Calculated properties

PBEsol predicts that CoAuIn3 intermetallic in P3m1, trigonal (remark: without LO-TO splitting) has a highest Γ-point phonon frequency of 187 cm-1. vdW-DF-cx gives LiTiPdAl intermetallic in F-43m, cubic a bulk modulus K of 121 GPa. HSE06 gives Ga2NAs in P3m1, trigonal an average volume per atom of 16.7 Å3/atom. HSE06 predicts that DySc4 intermetallic in I4/mmm, tetragonal has a computed band gap Eg of 0.00 eV. r²SCAN gives Hf4TaW3Si4 (hafnium tantalum tungsten silicide) in I-42m, tetragonal (-2.25% isotropic strain within the (001) plane) (remark: doubtful) a near-Fermi-level density of states (DOS, window half-width ≈ 0.4 eV) of 0.415 states/eV per atom. TM predicts that Ta2W2S7Se in P3m1, trigonal (remark: doubtful: it includes the strain energy of another functional's geometry) has a ΔHf of -0.98 eV per atom. LDA gives Mo2W2SiGe7 in I4mm, tetragonal (remark: doubtful: it includes the strain energy of another functional's geometry) a ΔHf of -0.17 eV per atom. HSE06 gives AgAuCu2Sn8 intermetallic in I4/mmm, tetragonal a lowest zone-centre optic mode frequency (negative when imaginary) of 40.47 cm-1. r²SCAN gives HgZnSn2Sb4 (mercury zinc tin antimonide) in I-4, tetragonal a unit cell dimension a of 6.428 angstrom, a c lattice constant of 12.86 angstrom, a crystallographic density Dx of 6.193 g/cc and an average nearest-neighbor distance of 2.722 angstrom. PBEsol predicts that Hg6S2TeSe3 in P1, triclinic has a bulk modulus K of 52 GPa. vdW-DF3-opt1 gives Zn4CdSSe4 in R3m, rhombohedral a conduction-band effective mass of 0.08 m_e. PBEsol predicts that ordered Cd0.25Zn0.75O in P-4m2, tetragonal (remark: doubtful: two programs disagree under PBEsol) has a lattice thermal conductivity κL along c at room temperature of 8.503 W/mK. r²SCAN predicts that Hf2SnN (hafnium tin nitride) in R-3m, rhombohedral (at the lattice parameters of Ti2SnN) (remark: without LO-TO splitting) has a highest Γ-point phonon frequency of 627 cm-1. mTASK gives Sm2O2S in P-3m1, trigonal a total magnetic moment per atom of 2.00 Bohr magnetons per atom. PET-OMAD-S (machine-learned potential) predicts that ordered SrBr1.75Cl0.25 in P-43m, cubic has a transverse sound velocity vt of the polycrystalline aggregate of 1.584 km/s and a ΘD (elastic) of 167.4 K. vdW-DF3-opt1 predicts that ordered Ti0.25Zr0.75 in Pm-3m, cubic has an average volume per atom of 20.9 Å3/atom. DD-RSH-CAM predicts that t-HfO2 (+4.5% axial strain in the [001] direction) has a computed band gap Eg of 7.43 eV. Measurements on unstrained HfO2 (monoclinic, P21/c) find a band gap of 6.0 eV (approximate). PET-OMat-S (machine-learned potential) gives RhTeS2 in C2/m, monoclinic (+1.6% isotropic strain within the (001) plane) (remark: without LO-TO splitting) a highest Γ-point phonon frequency of 330 cm-1. r²SCAN gives GaIn3PSb3 in R3m, rhombohedral (under an applied pressure of 0.5 GPa) an average volume per atom of 30.9 Å3/atom. PET-MAD-S 1.6+D3(BJ) (machine-learned potential) predicts that Ga9NAs8 in P31m, trigonal (+2.4% isotropic strain within the (10-10) plane) (remark: without LO-TO splitting) has a highest Γ-point phonon frequency of 452 cm-1. r2SCAN+D3(BJ) predicts that MgCd2ZnSe4 (magnesium cadmium zinc selenide) in Pm, monoclinic has a computed lowest direct band-gap energy E_dir of 1.618 eV. PBEsol predicts that Nb3VNi4 intermetallic in I4mm, tetragonal has an average volume per atom of 13.5 Å3/atom. PBEsol predicts that ordered CdSe0.5Te0.5 in I-42d, tetragonal has a lowest zone-centre optic mode frequency (negative when imaginary) of 37.00 cm-1. AM05 gives ordered AlSb0.2As0.8 in Immm, orthorhombic (remark: doubtful: it includes the strain energy of another functional's geometry) a ΔHf of -0.14 eV per atom. r²SCAN gives BaSbAuTe3 in P21/m a hole effective mass mh* harmonically averaged over directions of 0.852 m_e. r²SCAN predicts that Li3SbS3Te in R3m, rhombohedral has an ε(0) of 5.0. r²SCAN predicts that rutile SnO2 (ε_biax = +2% in the (100) plane, all other strains zero) has an E_strained − E_unstrained of 13.40 meV per atom and an average in-plane normal stress (+ tensile, − compressive) of 9.032 GPa. HISS predicts that Cs3LaSc2S6 (cesium lanthanum scandium sulfide) in Cm, monoclinic has an average volume per atom of 27.9 Å3/atom. r²SCAN gives SrSb2SnO6 in R3, rhombohedral (remark: doubtful) an average volume per atom of 18.1 Å3/atom. HSE06 gives Sr3AsBr3 in Pm-3m (on the lattice of Sr3SbBr3) a computed lowest direct band-gap energy E_dir of 2.301 eV. MS1 predicts that ScGe2 (scandium germanide) in Cmcm, orthorhombic (+3.6% axial strain in the [001] direction) has a near-Fermi-level density of states (DOS, window half-width ≈ 0.2 eV) of 0.370 states/eV per atom. PBEsol gives InLuSi2O7 in C2, monoclinic a bulk modulus K of 154 GPa.